Calculated properties

At the MACE-MPA-0 (machine-learned potential) level, HfTi2Se in Cmcm shows a cell volume per atom of 17.7 A^3/atom.

According to PET-OMat-S (machine-learned potential), Ni3Si2Ge2 in Cm has a cell volume per atom of 13.9 A^3/atom.

According to HSE06, Sn substituting for S in 1T-TiS2 in P-3m1 (1 in 18) has a computed largest energy gap near the Fermi level of 0.409 eV and a computed HOMO-LUMO gap of 0.000 eV. Measurements on undoped TiS2 (CdI2 type, P-3m1) find a band gap of 0.3 eV (single crystal).

At the PET-OMat-S (machine-learned potential) level, BaAu2ZnIn in I-4m2 shows a lowest zone-centre optic mode frequency (negative when imaginary) of 45.49 cm⁻¹.

At the r2SCAN level, Sb substituting for As (8-fold site) in Ta2As3P in C2/m (1 in 18) shows a density of electronic states g(E) within roughly 0.4 eV on either side of the Fermi level of 0.128 states/eV per atom.

According to LAK, SrGa4O7 in C2/c has a computed largest energy gap near the Fermi level of 3.219 eV and a computed HOMO-LUMO gap of 3.219 eV.

At the r²SCAN+D4 level, the (100) surface of CaMgGa3 in I-4m2 (8.5 Å slab) (remark: doubtful) shows a density of electronic states g(E) within roughly 0.2 eV on either side of the Fermi level of 0.357 states/eV per atom.

At the HSE06 level, Y2Ag2MgGa2 in C2/m shows a computed band gap of 0.00 eV.

At the PBEsol level, silicon substituting for carbon in ZrTiCSe in P63mc (site fraction 1/8) shows a density of electronic states g(E) within roughly 0.4 eV on either side of the Fermi level of 0.304 states/eV per atom.

According to HSE06, a film, in (100) orientation, of La2Rh2Bi (slab thickness of about 8 Å, surface indexed in the ordered cell) has a density of electronic states g(E) within roughly 0.2 eV on either side of the Fermi level of 0.252 states/eV per atom.

According to BLYP, the (010) surface of TiMo in Pmmn (8.9 Å slab) has an electron work function of 3.55 eV.

At the HSE06 level, SrCu2O3 in Pmmn shows a density of electronic states g(E) within roughly 0.4 eV on either side of the Fermi level of 0.202 states/eV per atom.

According to MACE-MPA-0 (machine-learned potential), boron substituting for nitrogen in Y4CNSe2 in P2/m (site fraction 1/4) has a substitution energy E_sub of 3.10 eV.

At the HSE06 level, the (110) surface of NbNiAl2 in P4/mmm (8.0 Å film) shows an electron work function of 4.46 eV.

At the HSE06 level, Cl substituting for Br (site 2 of 2) in CaHBr2 in P-1 (1 in 16) (remark: doubtful: the cell may not be fully relaxed) shows a lattice parameter c of 10.19 Å and an atomic volume change ΔΩ/Ω0 of 0.789 %.

At the PBEsol level, a neutral O interstitial in Ba4ScNb3O12 in Im-3m (40-atom cell) shows a density of electronic states g(E) within roughly 0.4 eV on either side of the Fermi level of 0.170 states/eV per atom.